DFT results

Ag2Ge3Pd2Sr2Zn (space group P-4m2, No. 115), 1 + 1 superlattice by DFT (PBEsol) => formation energy per atom -0.52 eV per atom
BaZnO2 (space group R-3m) by RPA@r²SCAN => formation energy per atom -2.15 eV per atom
BaH2Mg2P2Sr (space group P3m1, No. 156), 1 + 1 superlattice by DFT (PBEsol) => formation energy per atom -0.82 eV per atom
AgAl2Au (space group P-1, No. 2), 2 + 2 superlattice by DFT (PBEsol) => formation energy per atom -0.26 eV per atom